DFT results

formula  symmetry  case  theory  remark  result
monoclinic Pd2InF8  C2/m, #12  chlorine-on-fluorine substitution (Cl(F)) (site 3 of 3), 1 in every 24 substituted  GGA-PBEsol  -  density of states within about 0.4 eV of the Fermi level 0.290 states/eV per atom
rhombohedral Mo3As2P  R32, #155  -  SCAN  -  density of states within about 0.4 eV of the Fermi level 0.420 states/eV per atom
monoclinic Ba4Se2IBr  P2/m, #10  tellurium-on-selenium substitution (Te(Se)) (site 2 of 2), 1 in every 8 substituted  rev-vdW-DF2  -  density of states within about 0.4 eV of the Fermi level 0.495 states/eV per atom
monoclinic ordered Ge1.5Si3.5C  Cm, #8  -  TM  -  density of states within about 0.4 eV of the Fermi level 0.073 states/eV per atom
cubic InAu3  Fm-3m, #225  -  OFR2  -  density of states within about 0.4 eV of the Fermi level 0.285 states/eV per atom
Hf4NiSn  P4/mcc  -  r²SCAN  -  density of states within about 0.4 eV of the Fermi level 0.996 states/eV per atom
tetragonal Hf2Ta3Nb2C7  I4mm, #107  nitrogen-on-carbon substitution (N(C)) (site 6 of 7), with 14.3% nitrogen  r²SCAN  -  density of states within about 0.4 eV of the Fermi level 0.285 states/eV per atom
rhombohedral YRh2PdGa4  R-3m, #166  neutral gallium vacancy (V(Ga)) (10-fold site), 32-atom supercell  r²SCAN  -  density of states within about 0.4 eV of the Fermi level 0.402 states/eV per atom
orthorhombic Sc3CP  Cmcm, #63  sulfur-on-carbon substitution (S(C)), 1 in every 6 substituted  r²SCAN  doubtful: the average over energy may be far from the value at the Fermi level itself, and can even change the other way  density of states within about 0.4 eV of the Fermi level 0.666 states/eV per atom
tetragonal Sn5Ge7  P-4m2, #115  -  vdW-DF3-opt1  -  density of states within about 0.4 eV of the Fermi level 0.115 states/eV per atom
Heusler TiCo2Al  Fm-3m  Ta substituting for Co, 25% Ta  r²SCAN  -  density of states within about 0.4 eV of the Fermi level 0.716 states/eV per atom; spin polarisation near the Fermi level 5.10 %; net spin moment of the cell 2.521 μB; largest spin moment on one atom 1.403 μB
L12 Pt3Sn  Pm-3m, #221  -  HSE  -  density of states within about 0.4 eV of the Fermi level 0.241 states/eV per atom
tetragonal ScTiPd6  P4/mmm, #123  -  BEEF-vdW  doubtful  density of states within about 0.4 eV of the Fermi level 0.533 states/eV per atom
C11b Cr2Al  I4/mmm, #139  rhodium-on-chromium substitution (Rh(Cr)), 1 in every 18 substituted  LAK  -  density of states within about 0.4 eV of the Fermi level 0.621 states/eV per atom
orthorhombic TaNbWMo  Cmm2, #35  neutral niobium on the molybdenum site (Nb(Mo)), 36-atom supercell  GGA-PBEsol  doubtful  density of states within about 0.4 eV of the Fermi level 0.716 states/eV per atom
tetragonal V4PdS8  I-4m2, #119  -  DFT-LDA  -  density of states within about 0.4 eV of the Fermi level 0.947 states/eV per atom
tetragonal Rh3Ni5  I-4m2, #119  -  r²SCAN  -  density of states within about 0.4 eV of the Fermi level 1.078 states/eV per atom; spin polarisation near the Fermi level -48.64 %; largest spin moment on one atom 1.009 μB
tetragonal Ti2MnIr2NiAl2  P-4m2, #115  -  TM  -  density of states within about 0.4 eV of the Fermi level 0.456 states/eV per atom
L21 ScNi2Ga  -  neutral scandium vacancy (V(Sc)), 32-atom supercell  GGA-PBEsol  -  density of states within about 0.4 eV of the Fermi level 0.718 states/eV per atom
rhombohedral Zn3Ga5  R-3m, #166  neutral zinc vacancy (V(Zn)), 32-atom supercell  GGA-PBEsol  doubtful  density of states within about 0.4 eV of the Fermi level 0.373 states/eV per atom
tetragonal Ni6Zn2N  P4/mmm, #123  mercury-on-zinc substitution (Hg(Zn)), 1 in every 8 substituted  DFT-LDA  -  density of states within about 0.4 eV of the Fermi level 0.796 states/eV per atom
MgPd2Ag  P4/mmm  Au substituting for Pd, 1 in 16  HSE  doubtful: the average over energy may be far from the value at the Fermi level itself, and can even change the other way  density of states within about 0.4 eV of the Fermi level 0.217 states/eV per atom
LaIrCoSi2  I-4m2  Ni substituting for Co, 1 in 5  HSE  -  density of states within about 0.4 eV of the Fermi level 0.287 states/eV per atom
tetragonal HfMn2Pt9  P4/mmm, #123  neutral platinum vacancy (V(Pt)) (site 2 of 4), 24-atom supercell  HSE  -  density of states within about 0.4 eV of the Fermi level 0.505 states/eV per atom; spin polarisation near the Fermi level 12.92 %; net spin moment of the cell 18.27 μB; largest spin moment on one atom 4.428 μB
CoIn6  P4/mmm  neutral In vacancy (site 3 of 3), 28-atom cell  DFT-LDA  -  density of states within about 0.4 eV of the Fermi level 0.595 states/eV per atom
orthorhombic VMoSi4  Cmme, #67  -  DFT-LDA  -  density of states within about 0.4 eV of the Fermi level 0.310 states/eV per atom
tetragonal NbRhPtZn  I-4m2, #119  neutral zinc on the platinum site (Zn(Pt)), 32-atom supercell  HSE  -  density of states within about 0.4 eV of the Fermi level 0.287 states/eV per atom
trigonal TiSi3TaC5  P3m1, #156  tungsten-on-tantalum substitution (W(Ta)), 1 in every 4 substituted  r²SCAN+SOC  -  density of states within about 0.4 eV of the Fermi level 0.170 states/eV per atom
Sc4Ti2Zn7  R3m  -  GGA-PBEsol  -  density of states within about 0.4 eV of the Fermi level 1.046 states/eV per atom; spin polarisation near the Fermi level 5.35 %; largest spin moment on one atom 1.228 μB; energy of mixing from Sc6Zn7 and Ti6Zn7 in the R-3m structure 43.99 meV/atom
orthorhombic CaCuSn  Pnma, #62  indium-on-tin substitution (In(Sn)), 1 in every 8 substituted  HSE12s  -  density of states within about 0.4 eV of the Fermi level 0.358 states/eV per atom
monoclinic Mg4Pd2Sn5  P2/m, #10  gallium-on-tin substitution (Ga(Sn)) (site 2 of 3), 1 in every 15 substituted  r²SCAN  -  density of states within about 0.4 eV of the Fermi level 0.348 states/eV per atom
trigonal Ti2TaNbC2  P3m1, #156  -  optB88-vdW  -  density of states within about 0.4 eV of the Fermi level 0.744 states/eV per atom